At the PBEsol level, MoSi in Pm-3m, cubic (remark: without LO-TO splitting) shows a top zone-centre optical mode of 289 cm-1.

According to PBEsol, L12 CrPt3 ((001) in-plane biaxial strain of +0.75%) (remark: without LO-TO splitting) has a top zone-centre optical mode of 206 cm-1.

According to PBEsol, Sr2CdSb2 in Cmc2_1, orthorhombic (remark: without LO-TO splitting) has a top zone-centre optical mode of 154 cm-1.

According to PBEsol, TaIr2 in Cmcm, orthorhombic (remark: without LO-TO splitting) has a top zone-centre optical mode of 189 cm-1.

According to HSE06, Mn2GeSe4 in Cmmm, orthorhombic (remark: not the ground state; without LO-TO splitting) has a top zone-centre optical mode of 261 cm-1.

At the Stillinger-Weber (force field) level, Zn8SeTe7 in P-4m2, tetragonal (remark: without LO-TO splitting) shows a top zone-centre optical mode of 299 cm-1.

At the HSE12s level, Ge3Si5 in R3m, rhombohedral (uniaxially strained by +1.6% along [0001], zero transverse strain) (remark: without LO-TO splitting) shows a top zone-centre optical mode of 502 cm-1.

At the MACE-MPA-0 (machine-learned potential) level, WVC2 in Pmm2, orthorhombic (remark: without LO-TO splitting) shows a top zone-centre optical mode of 606 cm-1.